Calculated properties

orthorhombic Pd3PtW2 [Pmm2, #25], on the lattice of Nb2PtPd3 / PBEsol / mean distance to the nearest neighbour 2.747 Å / mean distance from the W site to its 12 nearest neighbours 2.784 Å
Fe6SnGe [P4/mmm], on the lattice of Fe6AlGe / r²SCAN / mean distance to the nearest neighbour 2.540 Å / mean distance from the Sn site to its 12 nearest neighbours 2.618 Å
rhombohedral GeHgSe2 [R3m, #160], on the lattice of SnHgSe2 / r2SCAN+rVV10 / mean distance to the nearest neighbour 2.621 Å / mean distance from the Ge site to its 4 nearest neighbours 2.664 Å
Si3C [Pmn21], -1.5% biaxial strain in the (100) plane, other dimensions held / PBEsol / mean distance to the nearest neighbour 1.902 Å / shortest distance from Si to its first shell of neighbours 1.881 Å / longest distance from Si to its first shell of neighbours 1.942 Å